| Crystal | Space group | Case | Theory | Remark | Result |
|---|---|---|---|---|---|
| orthorhombic Ta6 Ti1 W5 | Immm | neutral titanium antisite on the tantalum site ($\mathrm{Ti_{Ta}}$) (next to 1 Ti and 7 W), pure-element reservoirs, 24-atom supercell | HSE06 | doubtful: it includes the strain energy of another functional's geometry | defect formation energy 0.46 eV |
| trigonal Al3 La3 Rh1 Sn2 | P31m | germanium on the tin site ($\mathrm{Ge_{Sn}}$), sublattice concentration 1/6 | rev-vdW-DF2 | - | density of states within about 0.4 eV of the Fermi level 0.460 states/eV per atom |
| La2PtSn2 | C2/m | (010) surface, 7.0 Å film | r2SCAN | - | mean distance to the nearest neighbour 2.859 Å; distance between the film's outermost nuclei 5.091 Å; shortest distance between two atoms 2.620 Å |
| Cd4HgSe2Te3 | R3m | (010) surface, 9.0 Å film | r2SCAN | - | ionization potential 5.60 eV |
| tetragonal Mo13 Nb2 Ta1 | P4/mmm | - | OFR2 | doubtful | density of states within about 0.4 eV of the Fermi level 0.485 states/eV per atom |
| enargite-type Cu$_{3}$SbS$_{4}$ | - | lead on the copper site ($\mathrm{Pb_{Cu}}$) (site 1 of 2), sublattice concentration 1/12 | SevenNet-l3i5 (machine-learned potential) | - | substitution energy 0.28 eV |
| monoclinic Al3 Au2 Sc3 Zn1 | Cm | - | r²SCAN+SOC | - | calculated band gap 0.00 eV |
| orthorhombic Pb3 Sn1 Te4 | Cmmm | neutral lead vacancy defect ($\mathrm{Vac_{Pb}}$) (site 2 of 2), pure-element reservoirs, 32-atom supercell | HSE06 | doubtful: it includes the strain energy of another functional's geometry | defect formation energy 1.81 eV |
| tetragonal Cu3 Sb1 Te4(100) surface | I-42m | 15.1 Å thick | r²SCAN+rVV10 | - | density of states within about 0.2 eV of the Fermi level 0.480 states/eV per atom |
| tetragonal Ir4 Mg1(110) surface | I4/m | 8.6 Å thick | r²SCAN+rVV10 | - | surface energy 3.58 J/m² |
| tetragonal Au4 Sc1 V1 | P4/mmm | - | PBEsol | - | net moment 0.24 μB per atom |
| SrMg2SnSi | I4mm | - | AM05 | - | density of states within about 0.4 eV of the Fermi level 0.370 states/eV per atom |
| hexagonal Cr6 Ge6 Sc1 | P6/mmm | - | HSE06 | - | density of states within about 0.4 eV of the Fermi level 0.399 states/eV per atom |
| cubic Ag1 In1 La1 Mg1(110) surface | F-43m | 5.1 Å thick | r²SCAN+SOC | - | density of states within about 0.2 eV of the Fermi level 0.993 states/eV per atom |
| SrIn2I4 | C2/m | (001) surface, 16.4 Å film | r²SCAN-L | doubtful: it includes the strain energy of another functional's geometry | surface energy 0.04 J/m² |
| cubic Ba4 O3 | P-43m | phosphorus on the oxygen site ($\mathrm{P_{O}}$), sublattice concentration 1/12 | r2SCAN | - | net spin moment of the cell 1 μB; largest spin moment on one atom 0.022 μB |